At the rev-vdW-DF2 level, *CCCHO → *CCCO + *H over Rh(211) (remark: this method missed its lab check) shows an activation energy from the adsorbed reactant of 0.44 eV.
According to rev-vdW-DF2 with HSE06 band edges, La on Ti's site in cubic SrTiO3 in Pm-3m (with the pure elements as reservoirs) (remark: not converged with the cell's size; not checked against measurements) has a defect formation enthalpy with the Fermi energy at midgap of 4.20 eV and a favoured charge state with the Fermi energy at the middle of the band gap of -1 e.
According to harmonic transition-state theory on rev-vdW-DF2, CHNH(a) → CH(a) + NH(a) on the (110) face of CsCl-prototype RuSi terminated by both Ru and Si (remark: this method missed its lab check on barriers) has a 200 °C forward rate constant, log10(k/s⁻¹) of 0.4, a 300 °C forward rate constant, log10(k/s⁻¹) of 2.5, a 400 °C forward rate constant, log10(k/s⁻¹) of 4.0 and a log₁₀(k_−1/s⁻¹), reverse step, per site with θ = 1 for each reacting adsorbate, T = 300 °C of 1.7.
According to r²SCAN-D4//ωB97X-D3(BJ), dissociative electron ionisation of an isolated WF$_4$Cl$_2$ molecule giving neutral WF$_4$Cl, Cl⁺ and 2 outgoing electrons (remark: not checked against measurements) has a 0 K thermochemical threshold energy of 16.36 eV.
At the r2SCAN level, tetragonal (P42/nmc) ZrO2 with Tm on 18.8% of the cation sites and compensating vacancies on 4.69% of the O sites (stress-free, one quasi-random Zr26Tm6O61 cell) (remark: not checked against measurements; the tetragonal cell is distorted, and is tetragonal only on average; nearer to cubic than to tetragonal) shows a shortest lattice parameter of the pseudocubic cell of 5.148 angstrom, a second-longest pseudocubic lattice parameter of 5.150 angstrom and a longest cell edge in the pseudocubic setting of 5.156 angstrom.
According to RPA@PBEsol on r²SCAN+rVV10 geometries, an AbA CbC-stacked heterobilayer of Janus H-MoSTe (Te-Mo-S from bottom to top) on WSe$_2$ (sites labeled bottom to top, uppercase for anions and lowercase for cations, strained to the same lattice parameter) (remark: not checked against measurements; sensitive to the layer spacing, which this method didn't relax) has a stacking energy relative to AbA BaB of 31.91 meV per unit cell.
According to B2GP-PLYP-D3(BJ)//ωB97X-D3(BJ), the gas-phase dissociative ionization e⁻ + TiCl3(StBu) → TiCl2(StBu)⁺ + Cl + 2 e⁻ (remark: not checked against measurements) has a 0 K thermochemical threshold energy of 11.36 eV.
According to r²SCAN+rVV10, a rearranged form of amorphous SiO2 with OH, after replacing 2.8 OH per nm² by F (1.45 nm² cell) (remark: one patch of a glass that a learned potential made) has a mean net atomic charge (Bader) of added F with 1 Si neighbors of -0.86 e and an average F–Si bond length of added F bonded to 1 Si of 1.573 angstrom.
At the RPA+rSE@PBEsol//r²SCAN+rVV10 level, HfCl$_4$ adsorbed on diamond(100)-(2×1) with one H on each dimer atom (undissociated, 0.99 molecules/nm²) (remark: not checked against measurements) shows an electronic adsorption energy ΔE$_{ads}$, exothermic negative of -0.39 eV.
According to ωB97M-V//ωB97X-D3(BJ), the gas-phase dissociation GeCl2(thf) → GeCl2 + THF (thf: tetrahydrofuran) (remark: not checked against measurements) has a dissociation energy at 0 K of 0.82 eV.
At the harmonic transition-state theory on r²SCAN+rVV10//rev-vdW-DF2 level, the decomposition PH$_3$* → PH$_2$* + H* over Si-terminated PtSi(011), indexed with b < a < c (remark: the same calculation in rev-vdW-DF2 missed its lab check on barriers) shows a 200 °C forward rate constant, log10(k/s⁻¹) of 9.6, a 300 °C forward rate constant, log10(k/s⁻¹) of 10.1, a 400 °C forward rate constant, log10(k/s⁻¹) of 10.5, a log₁₀(k_−1/s⁻¹), reverse step, per site with θ = 1 for each reacting adsorbate, T = 300 °C of 1.0 and a log10 of the reactive uptake coefficient per gas-surface collision at T = 300 °C of 0.0.
According to PBE0-D3(BJ)//ωB97X-D3(BJ), F⁻ production by DEA to gas-phase NbF$_5$(CO) with NbF$_4$(CO) as the neutral fragment (remark: not checked against measurements) has a 0 K thermochemical threshold energy of 1.82 eV.
At the scalar-relativistic PBE0 level, a pair of neutral Cl and Pt atoms in vacuum (lowest state found, impact parameter b = 0, vs. E$_{cm}$) (remark: not checked against measurements) shows a turning-point distance for a collision energy of 300 eV of 0.836 angstrom, a turning-point distance for a collision energy of 1000 eV of 0.603 angstrom and a turning-point distance for a collision energy of 3000 eV of 0.4253 angstrom.
According to scalar-relativistic LDA, a pair of neutral Bi atoms in vacuum (lowest potential curve found, separated-atom asymptote set to zero) (remark: not checked against measurements) has an interaction potential at an internuclear distance of 0.45 Å of 8743.5 eV, an interaction potential at an internuclear distance of 0.5 Å of 6166.5 eV, an interaction potential at an internuclear distance of 0.6 Å of 3336.7 eV, an interaction potential at an internuclear distance of 0.7 Å of 1938.2 eV, an interaction potential at an internuclear distance of 0.8 Å of 1172.2 eV and an interaction potential at an internuclear distance of 0.9 Å of 729.1 eV.
At the HSE06-D3(BJ)//r²SCAN+rVV10 level, the reaction SiH2Cl2(g) → SiHCl2* + H* (dissociative adsorption) at the two atoms of one dimer (bare Si and bare Si) on clean Si(001)-(2×1) with a subsurface Sn atom under the reaction site (cell cross-section 2.36 nm² parallel to the surface) (remark: not checked against measurements) shows an E$_{ads}$ before reaction (negative = bound) of -0.53 eV and a reaction energy relative to the separated reactants of -2.47 eV.
According to LAK on r²SCAN geometries, an O atom (bonded to 3 Ga at 1.81 to 2.01 Å) in amorphous Ga-Zn oxide (Ga:Zn = 5:1) (defect-free, quenched sample 1) (remark: such values missed their lab check; a learned potential made the glass) has a NQCC C_Q for ¹⁷O of 5.41 MHz.
According to r²SCAN on r²SCAN+rVV10 geometries, a surface Ga atom (bonded to 3 O, and to O of the adsorbate; 2.0 Å below the adsorbate-free surface's top heavy atom) beside intact adsorbed CO2 on bare, unpassivated amorphous InGaZnO$_4$ (adsorption density 0.86 nm⁻²) (remark: one small patch, and a learned potential made the glass; a bond of the surface opens) has a ground-state Bader charge of Ga of 1.88 e and a Bader charge on Ga in the core-hole state, including the charge of the hole of 2.26 e.
According to HSE06 on r²SCAN geometries, an O atom (bonded to 1 In, 1 Ga and 2 Zn; 3.32 Å from the defect) at interstitial H (charge +1; as a hydroxyl; nearest metals Zn at 2.2 Å, Zn at 2.4 Å, Ga at 2.4 Å, Zn at 2.5 Å and Zn at 2.5 Å) in amorphous In-Ga-Zn oxide (In:Ga:Zn = 1:3:2) (remark: such values missed their lab check; a learned potential made the glass) has a NQCC C_Q for ¹⁷O of -3.37 MHz.
At the r²SCAN ΔSCF on r²SCAN+rVV10 geometries level, an S atom (in CH3S; bonded to C, and to 3 Co of the surface) of reacted MeSH (split into CH3S (on Co) and H (on Co)) on bare Co(0001) (coverage 1.19 per nm²) (remark: not checked against measurements; other products may be lower) shows a core-level S 2p3/2 binding-energy shift (relative to S bonded to H and C in gaseous MeSH, after adding the adsorbate-free surface's work function) of -2.13 eV, an initial-state part of the S 2p3/2 shift (relative to S bonded to H and C in gaseous MeSH, after adding the adsorbate-free surface's work function) of 1.86 eV and a final-state (screening) part of the S 2p3/2 shift (relative to S bonded to H and C in gaseous MeSH, after adding the adsorbate-free surface's work function) of -3.99 eV.
At the RPBE level, Rh_3/ZrN(100) (clean surface) (lowest-energy geometry found, no chemical reaction with the support) (remark: the same calculation in r2SCAN+rVV10 missed its lab check; the program warned about an electronic state) shows an adatom detachment energy (one atom, final state an isolated adatom) of 0.37 eV.
At the PBE0-D3(BJ)//ωB97X-D3(BJ) level, the polar dissociation of an isolated SiHI$_2$ molecule to SiHI⁺ and I⁻ by electron impact (remark: not checked against measurements) shows a 0 K thermochemical threshold energy of 7.81 eV.
According to r²SCAN+rVV10, a polar o-phase (Pca21) ZrO$_2$ (111) film with 5 layers of metal ions and vacuum on both sides (c as the polar axis, uptake of 1 HF per surface in a 46 Å² cell) (remark: not checked against measurements; includes the effect of the field from its faces' net charge; it may have no barrier to the lower form; only metastable) has a slab energy in excess of the bulk crystal and free HF at 0 K, divided by the total area of both surfaces of 0.850 J/m², an excess energy over the bulk monoclinic (P21/c) polymorph and free HF molecules at 0 K of 277.4 meV per cation, a reaction energy per HF taken up by the bare film (negative if exothermic) of -2.111 eV and an energy relative to the most stable structure found for this film of 28 meV per cation.
At the r²SCAN+rVV10 level, the reaction Ti-O + H2 → Ti-H + H-O of one molecule with one Ti-O bond in TiO$_2$ with an amorphous structure (reaction at one typical 2.22 Å bond, where the attacked Ti has 6 O ligands and the departing O binds 4 Ti at 101°, 109° and 141° to that bond) (remark: this method missed its lab check on reaction energies; a learned potential made the glass; other bonds change too; the search is unsure in glasses with a metal; reducing the cations instead may be far more favourable; includes a lasting rearrangement of the glass) shows an energy of reaction from the separated gas molecule and glass, negative when energetically favored of 1.76 eV.
According to LDA, wurtzite AlN with Zn on 2.08% of the cation sites and O on 2.08% of the anion sites (no applied stress, one quasirandom Al$_{47}$ZnN$_{47}$O supercell, single-domain homogeneous reversal by way of the h-BN-type structure) has a P$_s$ = ΔP/2 along the c axis of 135.2 μC cm⁻².